Calculated properties

formula  space group  theory  result
Co2Ni3PtSn6  Pm, monoclinic  GGA-PBEsol  calculated band gap 0.00 eV
Mn2NiO6Ti  R3, rhombohedral  r²SCAN  mean electron mass 3.12 m_e